Calculated properties

cubic Cu₄CdSn₃Bi₄ intermetallic [P-43m, no. 215] | GGA-PBEsol (remark: doubtful) | enthalpy of mixing ΔH_mix from the F-43m end members CuSnBi and CuCdBi 12.49 meV per atom